First-principles data

## NaLi3Nb4O12 [No. 146]
PBE results
theoretical band gap: 3.1 eV

## MgZnO2 [No. 65], neutral magnesium vacancy defect (Vac_{Mg}), 32-site supercell
PBEsol+U results
net spin moment of the cell: 2 μB
largest spin moment on one atom: 0.339 μB